r²SCAN gives cubic Np3PbCs4O12 [Im-3m] a calculated energy band gap of 1.71 eV.
r²SCAN gives tetragonal InZn3Ti4 [P4/mmm] a mean local plus induced spin moment per Ti atom of 1 Bohr magnetons.
r²SCAN predicts that LiNpCu2P2 [P-3m1] has a worst-axis ρ_0λ of 78.5 ×10⁻¹⁶ Ω m² and a spin polarization of the current of 77 %.
r²SCAN predicts that tetragonal Pd5Mg2As2 [P4/mmm] has an elastic stiffness C11 of 167 GPa, an elastic stiffness C12 of 53.2 GPa, an elastic stiffness C13 of 123 GPa, an elastic stiffness C33 of 160 GPa, an elastic stiffness C44 of 6.3 GPa and an elastic stiffness C66 of 6.6 GPa.
r²SCAN+SOC gives orthorhombic AuLaS2 [Pbcm] a hole-band spin splitting of 0.00 meV, a spin-splitting coefficient α_VB of 0.00 eV Å, a spin splitting of the conduction band of 0.00 meV and a k-linear conduction-band spin-splitting coefficient of 0.00 eV Å.
r²SCAN+SOC predicts that triclinic C14H10O4Sn [P-1] has a hole-band spin splitting of 0.00 meV, a spin-splitting coefficient α_VB of 0.00 eV Å, a spin splitting of the conduction band of 0.00 meV and a k-linear conduction-band spin-splitting coefficient of 0.00 eV Å.
r²SCAN+rVV10 gives orthorhombic C2H8CdCl2N4S2 [Pmn21] an elastic stiffness C44 of 3.6 GPa, an elastic stiffness C55 of 7.9 GPa and an elastic stiffness C66 of 15.3 GPa.
r²SCAN gives trigonal TlKTeO3 [P-3] an average Bader volume per K atom of 19.1 Å3, an average Bader volume per Tl atom of 29.8 Å3, an average Bader volume per Te atom of 22.7 Å3 and an average Bader volume per O atom of 17.6 Å3.
r²SCAN predicts that BaSrPd2 [Pmc21] has a per-atom electron population of the occupied Ba(5p) states of 6.0, an occupied Ba 5p band center relative to the Fermi level of -13.54 eV, a per-atom electron population of the occupied Pd(4d) states of 9.7 and an occupied Pd 4d band center relative to the Fermi level of -2.35 eV.
r²SCAN predicts that monoclinic BiRuY4 [C2/c] has a free-carrier plasma frequency of 1.73 eV, an rms band velocity at the Fermi level of 2.06 ×10⁵ m/s, a figure of merit ρ_0λ of 36.7 ×10⁻¹⁶ Ω m², a lowest plasma frequency ω_p of 1.11 eV, a largest principal plasma frequency of 2.23 eV and a ρ × λ (best axis) of 23.2 ×10⁻¹⁶ Ω m².
r²SCAN gives monoclinic BaOsP2O8 [C2/m] an average electron effective mass of 9.40 m_0.
r²SCAN gives orthorhombic Co2Zr2Mg [Immm] a per-atom electron population of the occupied Zr(4d) states of 3.3, an occupied Zr 4d band center relative to the Fermi level of -2.05 eV, a per-atom electron population of the occupied Co(3d) states of 7.9 and an occupied Co 3d band center relative to the Fermi level of -2.13 eV.